{"formula": "Al8SbAs7", "sg": "F-43m", "case": "Cl on Sb's site, an ordered alloy", "xc": "r2SCAN", "number of unpaired electrons in the +2 charge state": 0.0, "number of unpaired electrons in the +1 charge state": 1, "number of unpaired electrons in the 0 charge state": 0.0, "m_loc(Cl), q = +1, PAW-sphere projection [μ_B]": 0.00}
{"formula": "normal spinel magnesium aluminum oxide", "case": "Re replacing Al (Re_Al)", "xc": "r2SCAN", "remark": "the spin is unsure", "number of unpaired electrons in the +4 charge state": 0.0, "number of unpaired electrons in the +3 charge state": 1, "number of unpaired electrons in the +2 charge state": 2, "number of unpaired electrons in the +1 charge state": 3, "number of unpaired electrons in the 0 charge state": 2, "number of unpaired electrons in the -1 charge state": 1}
{"formula": "YAG (yttrium aluminum garnet)", "sg": "#230", "case": "Au replacing Al (Au_Al), Wyckoff position 24d, coordinated by 4 O at an average distance of 1.77 Å", "xc": "r2SCAN", "remark": "the spin is unsure", "number of unpaired electrons in the +3 charge state": 1, "number of unpaired electrons in the +2 charge state": 2, "number of unpaired electrons in the +1 charge state": 1, "number of unpaired electrons in the 0 charge state": 0.0, "number of unpaired electrons in the -1 charge state": 1, "number of unpaired electrons in the -2 charge state": 0.0}
{"formula": "ordered Mg0.25Zn0.75Se", "sg": "#215", "case": "interstitial Ti (Ti_i), alloy with an ordered atomic arrangement", "xc": "r2SCAN", "remark": "the spin is unsure; a lower state may be missing", "number of unpaired electrons in the +4 charge state": 0.0, "number of unpaired electrons in the +3 charge state": 1, "number of unpaired electrons in the +2 charge state": 2, "number of unpaired electrons in the +1 charge state": 3, "m_loc(Ti), q = +3, PAW-sphere projection [μ_B]": 0.87, "m_loc(Ti), q = +2, PAW-sphere projection [μ_B]": 1.56}
{"formula": "hafnium orthosilicate", "sg": "#141", "case": "interstitial Pt (Pt_i)", "xc": "r2SCAN", "remark": "the spin is unsure; a lower state may be missing", "number of unpaired electrons in the -4 charge state": 0.0, "m_loc(Pt), q = +3, PAW-sphere projection [μ_B]": 0.56, "m_loc(Pt), q = +1, PAW-sphere projection [μ_B]": 0.62}
{"formula": "MgZn7Se8", "sg": "F-43m", "case": "Ni on Mg's site, an ordered alloy", "xc": "r2SCAN", "number of unpaired electrons in the +1 charge state": 3, "number of unpaired electrons in the 0 charge state": 2, "number of unpaired electrons in the -1 charge state": 1, "m_loc(Ni), q = +1, PAW-sphere projection [μ_B]": 1.47, "m_loc(Ni), q = 0, PAW-sphere projection [μ_B]": 1.44, "m_loc(Ni), q = -1, PAW-sphere projection [μ_B]": 0.90}
{"formula": "zinc-blende ZnS", "sg": "F-43m", "case": "Sc on Zn's site", "xc": "r2SCAN", "number of unpaired electrons in the +1 charge state": 0.0, "number of unpaired electrons in the 0 charge state": 1}
{"formula": "InAlP2", "sg": "P-4m2", "case": "Pt on Al's site", "xc": "r2SCAN", "remark": "the spin is unsure", "number of unpaired electrons in the +2 charge state": 1, "number of unpaired electrons in the 0 charge state": 1, "number of unpaired electrons in the -2 charge state": 1, "m_loc(Pt), q = +2, PAW-sphere projection [μ_B]": 0.20, "m_loc(Pt), q = 0, PAW-sphere projection [μ_B]": 0.28, "m_loc(Pt), q = -2, PAW-sphere projection [μ_B]": 0.33}
{"formula": "ordered Ga0.5Al0.5Sb", "sg": "#115", "case": "Na replacing Ga (Na_Ga), alloy with an ordered atomic arrangement", "xc": "r2SCAN+rVV10", "remark": "the spin is unsure", "number of unpaired electrons in the -1 charge state": 1, "number of unpaired electrons in the -2 charge state": 0.0, "m_loc(Na), q = -1, PAW-sphere projection [μ_B]": 0.01}
{"formula": "Al7BN8", "sg": "#8", "case": "vanadium replacing B, alloy with an ordered atomic arrangement", "xc": "r2SCAN", "number of unpaired electrons in the +2 charge state": 0.0, "number of unpaired electrons in the +1 charge state": 1, "number of unpaired electrons in the 0 charge state": 2, "number of unpaired electrons in the -1 charge state": 3, "m_loc(V), q = +1, PAW-sphere projection [μ_B]": 0.97, "m_loc(V), q = 0, PAW-sphere projection [μ_B]": 1.81}
{"formula": "c-boron nitride", "case": "interstitial Au (Au_i)", "xc": "r2SCAN", "remark": "the spin is unsure; a lower state may be missing; the guest may have taken a host atom's site", "number of unpaired electrons in the +2 charge state": 1, "number of unpaired electrons in the +1 charge state": 0.0, "number of unpaired electrons in the -1 charge state": 0.0, "m_loc(Au), q = +2, PAW-sphere projection [μ_B]": 0.29}
{"formula": "cubic La2O3", "sg": "Ia-3", "case": "interstitial Cu", "xc": "r2SCAN", "remark": "a lower state may be missing; the spin is unsure", "number of unpaired electrons in the +3 charge state": 0.0, "number of unpaired electrons in the +2 charge state": 1, "number of unpaired electrons in the +1 charge state": 0.0, "number of unpaired electrons in the -1 charge state": 0.0, "m_loc(Cu), q = +2, PAW-sphere projection [μ_B]": 0.51}
{"formula": "2H-molybdenum(IV) telluride", "sg": "#194", "case": "Sn replacing Mo (Sn_Mo)", "xc": "r2SCAN+rVV10", "remark": "the spin is unsure", "number of unpaired electrons in the -1 charge state": 1, "number of unpaired electrons in the -2 charge state": 0.0, "m_loc(Sn), q = -1, PAW-sphere projection [μ_B]": 0.00}
{"formula": "aluminium antimonide", "case": "interstitial Ag (Ag_i)", "xc": "r2SCAN+rVV10", "remark": "a lower state may be missing; the guest may have taken a host atom's site", "number of unpaired electrons in the -1 charge state": 0.0}
{"formula": "tungstic oxide", "sg": "#14", "case": "Pd replacing W (Pd_W)", "xc": "r2SCAN", "remark": "the spin is unsure", "number of unpaired electrons in the +1 charge state": 1, "number of unpaired electrons in the -1 charge state": 1, "number of unpaired electrons in the -2 charge state": 0.0, "number of unpaired electrons in the -3 charge state": 1, "m_loc(Pd), q = +1, PAW-sphere projection [μ_B]": -0.03, "m_loc(Pd), q = -1, PAW-sphere projection [μ_B]": 0.07}
{"formula": "alpha-molybdic oxide", "case": "Br replacing O (Br_O), 4c site, 1-fold coordinated by molybdenum, average site–Mo distance 1.67 Å", "xc": "r2SCAN+rVV10", "remark": "a lower state may be missing", "number of unpaired electrons in the +1 charge state": 0.0, "number of unpaired electrons in the 0 charge state": 1}
{"formula": "ordered Hf0.5Zr0.5O2", "sg": "#4", "case": "Li replacing Hf (Li_Hf), alloy with an ordered atomic arrangement", "xc": "r2SCAN", "number of unpaired electrons in the +1 charge state": 0.0, "number of unpaired electrons in the 0 charge state": 1, "number of unpaired electrons in the -1 charge state": 0.0, "number of unpaired electrons in the -3 charge state": 0.0, "m_loc(Li), q = 0, PAW-sphere projection [μ_B]": 0.00}
{"formula": "ZrSiO4", "sg": "I41/amd", "case": "Hf on Si's site", "xc": "r2SCAN", "number of unpaired electrons in the +3 charge state": 1, "number of unpaired electrons in the +2 charge state": 0.0, "number of unpaired electrons in the 0 charge state": 0.0}
{"formula": "ordered inverse spinel dizinc stannate", "sg": "#91", "case": "Ga replacing Sn (Ga_Sn)", "xc": "r2SCAN", "number of unpaired electrons in the +1 charge state": 0.0, "number of unpaired electrons in the 0 charge state": 1, "number of unpaired electrons in the -1 charge state": 0.0, "m_loc(Ga), q = 0, PAW-sphere projection [μ_B]": -0.01}
{"formula": "Al2SbAs", "sg": "P-4m2", "case": "Bi on Al's site, an ordered alloy", "xc": "r2SCAN+rVV10", "number of unpaired electrons in the +2 charge state": 0.0, "number of unpaired electrons in the +1 charge state": 1, "number of unpaired electrons in the 0 charge state": 0.0, "m_loc(Bi), q = +1, PAW-sphere projection [μ_B]": -0.01}
{"formula": "ordered In0.25Al0.75As", "sg": "#215", "case": "Sn replacing In (Sn_In), alloy with an ordered atomic arrangement", "xc": "r2SCAN", "number of unpaired electrons in the +1 charge state": 0.0, "number of unpaired electrons in the 0 charge state": 1, "m_loc(Sn), q = 0, PAW-sphere projection [μ_B]": 0.13}
{"formula": "ordered In0.25Al0.75P", "sg": "#215", "case": "Ru replacing In (Ru_In), alloy with an ordered atomic arrangement", "xc": "r2SCAN", "remark": "the spin is unsure", "number of unpaired electrons in the +1 charge state": 0.0, "number of unpaired electrons in the 0 charge state": 1, "number of unpaired electrons in the -1 charge state": 2, "number of unpaired electrons in the -2 charge state": 3, "m_loc(Ru), q = 0, PAW-sphere projection [μ_B]": 0.52, "m_loc(Ru), q = -1, PAW-sphere projection [μ_B]": 1.07}
{"formula": "tetragonal lead titanium oxide", "sg": "#99", "case": "Ir replacing Ti (Ir_Ti)", "xc": "r2SCAN", "remark": "the spin is unsure", "number of unpaired electrons in the +2 charge state": 3, "number of unpaired electrons in the +1 charge state": 2, "number of unpaired electrons in the 0 charge state": 1, "number of unpaired electrons in the -1 charge state": 0.0, "m_loc(Ir), q = +2, PAW-sphere projection [μ_B]": 1.40, "m_loc(Ir), q = +1, PAW-sphere projection [μ_B]": 1.04}
{"formula": "rock-salt PbSe", "sg": "Fm-3m", "case": "interstitial Ru", "xc": "r2SCAN+rVV10", "remark": "the spin is unsure; a lower state may be missing", "number of unpaired electrons in the 0 charge state": 2, "m_loc(Ru), q = 0, PAW-sphere projection [μ_B]": 1.35}
{"formula": "trigonal yttrium oxide fluoride", "case": "Ag replacing Y (Ag_Y)", "xc": "r2SCAN", "remark": "the spin is unsure", "number of unpaired electrons in the +2 charge state": 0.0, "number of unpaired electrons in the -1 charge state": 1, "number of unpaired electrons in the -2 charge state": 0.0, "m_loc(Ag), q = -1, PAW-sphere projection [μ_B]": 0.40}
{"formula": "corundum (aluminium oxide)", "case": "B replacing O (B_O)", "xc": "r2SCAN", "number of unpaired electrons in the +4 charge state": 1}